Simulation summary

| formula | symmetry | method | result |
|---|---|---|---|
| CuInYMg | No. 216 | PET-OMat-S (machine-learned potential) | bulk modulus B 62 GPa |
| LaPtC2 | Amm2 | HSE06 hybrid DFT | near-Fermi-level density of states (DOS, window half-width ≈ 0.2 eV) 0.249 states/eV per atom; ⟨v_F⟩ 4.905 10⁵ m/s |